Computed values

When ordered GaSe₀.₅S₀.₅ (C2/m) is calculated with rev-vdW-DF2, the V/N is 23 Å³/atom.